formula	symmetry	case	functional	remark	result
amorphous indium zinc oxide with an atomic In:Zn ratio of 1:2	-	In atom (bonded to 5 O; 3.72 Å from the defect) at an O vacancy holding one H (charge -1; as H on metal; the missing O was bonded to 3 In and 1 Zn; nearest metals In at 2.2 Å, In at 2.2 Å, Zn at 2.3 Å, In at 2.3 Å and In at 3.1 Å)	r²SCAN	such values missed their lab check, which had only other elements; a learned potential made the glass; it may ionize in a larger cell; metals trap two of the electrons, and in HSE06 such forms are almost never as stable as charge +1	quadrupole coupling C_Q of ¹¹⁵In 187 MHz; field-gradient asymmetry η 0.79
Ag_6 cluster on the clean RuAl(110) surface	-	most stable structure located, not reacted with the substrate	RPBE	the same calculation in r2SCAN+rVV10 missed its lab check; a larger cell may hold a lower, longer shape	binding energy per atom against isolated adatoms (positive if bound) 0.16 eV; energy to detach one atom as an isolated adatom 0.30 eV; energy per atom relative to the bulk metal -0.14 eV; binding energy per atom against free atoms (positive if bound) 2.16 eV; energy to split into adsorbed clusters of 4 and 2 atoms 0.37 eV; energy to split into adsorbed clusters of 3 and 3 atoms 0.49 eV
amorphous indium gallium oxide with an atomic In:Ga ratio of 1:5	-	O atom (neighbours Ga at 1.87 Å (which has 4 O), Ga at 1.88 Å (4 O), Ga at 1.97 Å (4 O); 1.99 Å from the defect) at an O vacancy (charge +2; the missing O was bonded to 1 In and 2 Ga; nearest metals Ga at 2.1 Å, Ga at 2.3 Å, In at 2.4 Å, Ga at 3.1 Å and Ga at 3.2 Å)	LAK on r²SCAN geometries	such values missed their lab check; a learned potential made the glass; includes a lasting rearrangement of the glass	quadrupole coupling C_Q of ¹⁷O 3.91 MHz; field-gradient asymmetry η 0.44
h-BN	No. 194	nearest-neighbor B_{N}–O_{N} pair, at the measured lattice, charge -1, atom: B with 4 B at 1.54 to 1.94 Å, part of the defect	r²SCAN	-	Bader charge of B (ground state) 0.79 e; change in the Bader charge of B (from the perfect crystal) -1.43 e